Calculated properties

- CrInAl₂ (#139): BEEF-vdW average volume per atom 16.9 Å3/atom
- NbMo2Se4Te2 (P-6m2), +1.6% uniaxial strain along [11-20]: r²SCAN+D3(BJ) (remark: doubtful) DOS within ~0.2 eV of EF 0.280 states/eV per atom, E_strain 1.535 meV/atom, σ_uniaxial (tensile > 0) 1.094 GPa
- KPbGeO3F (P-6m2): mBJ calculated E_gap 4.22 eV
- Sc2SeO5 (Aem2): HSE06+D3(BJ) calculated Eg^dir 5.031 eV